Computed values

formula; symmetry; system; theory; remark; surface energy [J/m²]
Cs₃In₅F₁₂; Im-3m; (310) face; r2SCAN+rVV10; perhaps lowered by a distortion; 0.0
TiNbRu₂; Fm-3m; (110) face; DFT-PBEsol; -; 2.3
GaO; Pnnm; (110) face; DFT (r2SCAN); -; 0.9
PtSbAs; P2₁3; (210) face; DFT (r2SCAN); may be polar; 1.3